low-cristobalite SiO2 (101) facet terminated by single silanols at 4.9/nm², O atom (bonded to C and Ta; accepting an H bond from O; one of 5 alike) of intact adsorbed Ta(OMe)5, coverage 0.61 per nm² by PBEsol ΔSCF on r²SCAN+rVV10 geometries (remark: not checked against measurements) => core-level O 1s binding-energy shift (relative to O bonded to C and Ta in gaseous Ta(OMe)5) -0.22 eV
bare hexagonal La2O3(0001), surface O atom (bonded to 4 La; 1.1 Å below the adsorbate-free surface's top heavy atom) beside reacted SiHCl3 (split into Cl2HSi (on La and O) and Cl (on La)), coverage 0.83 per nm² by PBEsol ΔSCF on r²SCAN+rVV10 geometries (remark: its lab check passed, but had no case like this; the substrate's O line converged slowly; other products may be lower; a little less sure, as it converged slowly) => core-level O 1s binding-energy shift (relative to the substrate's own line) -0.19 eV
clean m-HfO2(001), O atom (in C6H15O3Si; bonded to C and Si) of reacted Si(OEt)4 (split into C6H15O3Si (on Hf and O) and C2H5O (on Hf)), coverage 0.95 per nm² by PBEsol ΔSCF on r²SCAN+rVV10 geometries (remark: not checked against measurements; the surface is metastable, as it has a lower form; other products may be lower) => core-level O 1s binding-energy shift (relative to O bonded to C and Si in gaseous Si(OEt)4) 1.02 eV